Calculated properties

DFT-HSE06 run on WCoPt6 (Fmmm) finished: net magnetization = 0.36 Bohr magnetons per atom
HSE12s run on PuIr₃B₂ (P6/mmm), +2.4% equibiaxial strain in (0001) finished: net magnetization = 0.93 Bohr magnetons per atom
DFT-HSE06 run on Mn₆SiGeC₂ (I4̄2m), +1% equibiaxial strain in (001) (remark: doubtful: it relaxed to a cell whose proportions differ from the given one's by over 8%) finished: net magnetization = 2.39 Bohr magnetons per atom
MVS run on Fe5Si (Cmmm) finished: net magnetization = 2.05 Bohr magnetons per atom